Calculated properties

Crystal	Space group	Theory	n-type DOS effective mass [m0]	CB effective density of states at room temperature [cm^-3]	ΔE to next CB (same spin) [eV]	mh [m0]	mdh* [m0]	300 K effective density of valence-band states NV [cm^-3]
Rb2TcI4Cl2	C2/m	r2SCAN+rVV10	7.8	5.5e+20	0.04	0.86	1.4	4e+19